DFT results

[HSE] monoclinic hafnium(IV) oxide, F at the O position paired with an O vacancy, O sites: CN = 4 to Hf, d_avg = 2.20 Å, and CN = 3 to Hf, d_avg = 2.08 Å, M = 1 μB (q = +2), 0 μB (q = +1), metastable at q = +2 (remark: the pair isn't bound at some charges; the host also self-traps holes; such energies were too low in their lab check): vertical emission energy for radiative hole capture at charge state +1 = 2.41 eV, vertical absorption energy for exciting a valence band electron to the defect at charge +2 = 4.41 eV